DFT results

We ran r2SCAN on P bound to the N vacancy in trigonal ditantalum nitride (space group P-31m, #162) (lowest in energy of the symmetry-distinct N sites, P–Ta coordination number 6) and found that its vibrational energy ħω of P in the fixed host (lowest of three modes) is 61 meV, its vibrational energy ħω of P in the fixed host (middle of three modes) is 61 meV and its vibrational energy ħω of P in the fixed host (highest of three modes) is 61 meV.